Simulation summary

LaThW2B8 (Amm2, orthorhombic), biaxial ε_∥ = -1.5%, (001) plane | DFT-r2SCAN | largest B–ligand distance in the first coordination shell 1.927 angstrom | relative change in the (001) interplanar spacing 0.745 %